* CH2CH/Ru(10-15) adsorption system: rev-vdW-DF2 shortest C–Ru bond length between adsorbate and surface 2.09 Å, shortest H–Ru bond length between adsorbate and surface 1.82 Å, longest intra-adsorbate C-H bond length 1.22 Å, intra-adsorbate C–C bond length 1.49 Å